According to r2SCAN ΔSCF on r2SCAN+rVV10 geometries, a C atom (in C7H9Mn; bonded to 3 H and C) of the adsorbed product of the step O-H* + Mn(EtCp)2 → O-Mn(EtCp)* + EtCpH on α-cristobalite SiO<sub>2</sub>(101) surface with 4.9 single silanol groups per nm² (surface coverage 0.61 nm⁻²) (remark: not checked against measurements; the free molecule's spin state is unsure; the product may have lower forms) has a XPS chemical shift of C 1s vs. C bonded to 4 H in CH<sub>4</sub>(g) of -1.03 eV, a C 1s XPS shift due to initial-state effects, relative to C with 4 bonded H neighbors in CH<sub>4</sub> vapor of 0.40 eV and a C 1s final-state shift (screening part only) vs. C bonded to 4 H in CH<sub>4</sub>(g) of -1.43 eV. According to r2SCAN ΔSCF on r2SCAN+rVV10 geometries, a C atom (bonded to 2 H, N and C; C-N 1.46 Å, C-C 1.53 Å; one of 3 alike) of intact adsorbed Hf(NEtMe)4 on fluorinated m-HfO<sub>2</sub>(-111) slab with 18.3 F atoms per nm² of surface (surface coverage 0.76 nm⁻²) (remark: not checked against measurements; the surface is metastable, as it has a lower form; a bond of the surface opens) has a ΔBE(C 1s) vs. gas-phase TEMAHf (reference C bonded to 2 H, N and C) of 0.84 eV, a C 1s initial-state shift vs. C bonded to 2 H, N and C in gas-phase Hf(NEtMe)4 of 1.55 eV and a final-state (screening) contribution to the C 1s core-level shift relative to C bonded to 2 H, N and C in gaseous Hf(NEtMe)4 of -0.71 eV.